{"formula": "Zn2Sn3O8", "sg": "#12", "xc": "PBEsol", "⟨ε∞⟩": 4.427, "polarization-averaged long-wavelength refractive index": 2.104}
{"formula": "NaAg2InCl6", "sg": "#146", "case": "(0001) plane strained biaxially by -4.5%", "xc": "N12", "⟨ε∞⟩": 3.494, "polarization-averaged long-wavelength refractive index": 1.869}
{"formula": "AsSeCl", "sg": "#156", "xc": "SG4", "remark": "doubtful", "⟨ε∞⟩": 9.853, "polarization-averaged long-wavelength refractive index": 3.139}
{"formula": "SiCN2", "sg": "#31", "case": "(001) plane strained biaxially by +1%", "xc": "PBEsol+D3(BJ)", "⟨ε∞⟩": 5.579, "polarization-averaged long-wavelength refractive index": 2.362}
{"formula": "NaInSe2", "sg": "P-3m1", "case": "-3% biaxial strain in the (0001) plane, other dimensions held", "xc": "PBEsol", "remark": "doubtful", "⟨ε∞⟩": 7.671, "polarization-averaged long-wavelength refractive index": 2.770}
{"formula": "ZnSiO3", "sg": "#72", "xc": "r2SCAN", "⟨ε∞⟩": 2.566, "polarization-averaged long-wavelength refractive index": 1.602, "experiment": "ZnSiO3 (amorphous): refractive index = 1.65 (at 589 nm)"}
{"formula": "LiCuInAlTe4", "sg": "I-4", "xc": "PBEsol", "remark": "doubtful", "⟨ε∞⟩": 9.156, "polarization-averaged long-wavelength refractive index": 3.026}
{"formula": "Mg2CdZn3Se6", "sg": "#156", "case": "using the Mg2CdZn3S6 cell parameters", "xc": "r2SCAN", "⟨ε∞⟩": 5.574, "polarization-averaged long-wavelength refractive index": 2.361, "birefringence Δn (ne − no)": 0.005}
{"formula": "Ba2HgO2Cl2", "sg": "C2/m", "case": "on the lattice of Sr2HgO2Cl2", "xc": "r2SCAN+D3(BJ)", "⟨ε∞⟩": 3.642, "polarization-averaged long-wavelength refractive index": 1.909}
{"formula": "Rb2KTcO4", "sg": "#82", "case": "pressure: 2.5 GPa", "xc": "HLE16", "remark": "doubtful", "⟨ε∞⟩": 2.733, "polarization-averaged long-wavelength refractive index": 1.653}
{"formula": "LuYO3", "sg": "#10", "xc": "r2SCAN+D3(BJ)", "⟨ε∞⟩": 4.170, "polarization-averaged long-wavelength refractive index": 2.042}
{"formula": "wurtz-stannite MgCu2SiSe4", "xc": "PBEsol", "remark": "doubtful", "⟨ε∞⟩": 8.397, "polarization-averaged long-wavelength refractive index": 2.898}
{"formula": "Fr2KYI6", "sg": "#225", "xc": "PBEsol", "⟨ε∞⟩": 3.462, "polarization-averaged long-wavelength refractive index": 1.861, "birefringence Δn (ne − no)": 0.000}
{"formula": "CdMg2O3", "sg": "#156", "xc": "EV93", "⟨ε∞⟩": 3.564, "polarization-averaged long-wavelength refractive index": 1.888}
{"formula": "FrTlBr2", "sg": "#166", "xc": "r2SCAN", "⟨ε∞⟩": 3.257, "polarization-averaged long-wavelength refractive index": 1.805, "birefringence Δn (ne − no)": -0.051}
{"formula": "Mg3BN3", "sg": "#123", "xc": "AK13", "⟨ε∞⟩": 4.169, "polarization-averaged long-wavelength refractive index": 2.042}